Computed values

- chalcopyrite copper indium diselenide in I4̄2d: SevenNet-0 (machine-learned potential) formation energy -0.44 eV/atom [experimental value: formation enthalpy = -200 kJ/mol]
- Cd10 S1 Se1 Te8 in Cm: r2SCAN (remark: doubtful: it includes the strain energy of another functional's geometry) formation energy -0.59 eV/atom